Simulation summary

According to r2SCAN+rVV10, CsBe2Cl5 (C2) has a ⟨V_Bader⟩(Cs) of 36.4 Å^3, a ⟨V_Bader⟩(Be) of 1.8 Å^3 and a ⟨V_Bader⟩(Cl) of 30.9 Å^3.

According to DFT (r2SCAN), Y2CuN (Cmcm) has a ρ × λ (worst axis) of 56.5 ×10⁻¹⁶ Ω m² and a transport spin polarization P_t of -20 %.

Experiment gives Y3Al5O12 (Ia-3d) a bulk modulus of 185 GPa (garnet, single crystal). According to DFT (r2SCAN), Y3Al5O12 garnet has a bulk modulus B_0 of 187 GPa.

At the r2SCAN+rVV10 level, GeTeSe (P21/m) shows a N(E_F) of 0.028 per eV per atom.